Calculations on triclinic AgRuO₄ (space group #2) with HSE06 hybrid DFT yield a calculated Eg of 1.29 eV.
Calculations on trigonal Cs₂TmLuS₄ (space group #164) with HSE06 hybrid DFT (remark: 4f levels left out) yield a calculated Eg of 3.05 eV.
Calculations on ceria (cerium dioxide) with HSE06 hybrid DFT yield a calculated Eg of 3.52 eV. In the lab, it shows a band gap of 3.2 eV (bulk).
Calculations on rhombohedral KGdPo₂ (space group #166) with HSE06 hybrid DFT yield a calculated Eg of 1.64 eV.
Calculations on trigonal potassium hexafluororhodate(IV) (K₂RhF₆) (space group #164) with HSE06 hybrid DFT yield a calculated Eg of 2.25 eV.
Calculations on cubic Y₄ZnAl₁₂ (space group #229) with r2SCAN meta-GGA yield a calculated Eg of 0.00 eV.
With HSE06 hybrid DFT, we obtain for monoclinic Ti₂O(AsO₄)₂·H₂O (space group #5) a calculated Eg of 4.95 eV.
With HSE06 hybrid DFT, we obtain for monoclinic CaEuBr₄ (space group #10) a calculated Eg of 3.33 eV.
With HSE06 hybrid DFT, we obtain for C16H24CoKO10 (space group R3) a calculated Eg of 5.58 eV.
With HSE06 hybrid DFT, we obtain for monoclinic K₂N₂Se (space group #15) a calculated Eg of 2.78 eV.
Calculations on orthorhombic Ti₃GaC (space group #59) with r2SCAN meta-GGA yield a calculated Eg of 0.00 eV.
With r2SCAN+rVV10, we obtain for orthorhombic Y₄SnSbN (space group #63) a calculated Eg of 0.00 eV.
With HSE06 hybrid DFT, we obtain for triclinic Ag₃Mg(AsO₄)₂ (space group #1) a calculated Eg of 1.30 eV.
Calculations on tetragonal Ni₄Pd₅ (space group #139) with HSE06 hybrid DFT yield a calculated Eg of 0.00 eV.
Calculations on hexagonal K₅Eu₃Cl₁₂ (space group #189) with HSE06 hybrid DFT yield a calculated Eg of 0.00 eV.
With r2SCAN meta-GGA, we obtain for orthorhombic Sr₃AgGa₂ (space group #65) a calculated Eg of 0.00 eV.
With HSE06 hybrid DFT, we obtain for monoclinic Ni₂Rh₃O₈ (space group #12) a calculated Eg of 0.00 eV.
With HSE06 hybrid DFT, we obtain for K2Zn3(SeO3)4 (space group C2/c) a calculated Eg of 5.68 eV.
Calculations on MnPd6Zn3 (space group P21/m) with r2SCAN meta-GGA yield a calculated Eg of 0.00 eV.
Calculations on tetragonal Hf₂NiRhCu₂Al₂ (space group #115) with r2SCAN meta-GGA yield a calculated Eg of 0.00 eV.
Calculations on Tl2CdPuSe4 (space group P2/m) with HSE06 hybrid DFT yield a calculated Eg of 0.38 eV.
With r2SCAN+U, we obtain for rhombohedral Rb₂CaV₃F₁₂ (space group #166) a calculated Eg of 0.00 eV.
Calculations on tetragonal CrTiMoO₆ (space group #102) with r2SCAN+U yield a calculated Eg of 1.13 eV.
With HSE06 hybrid DFT, we obtain for orthorhombic KNbB₂O₆ (space group #31) a calculated Eg of 4.92 eV.